First-principles data

Q: What does ωB97X-D3(BJ) give for gaseous c-C5HF7 (name: 1,3,3,4,4,5,5-heptafluorocyclopentene)?
A: The minimum bond length d_min(C–C) is 1.332 Å, the maximum carbon-carbon bond distance is 1.562 Å, the C-H bond distance is 1.090 Å, the shortest C–F bond distance is 1.321 Å and the largest carbon–fluorine bond length is 1.355 Å.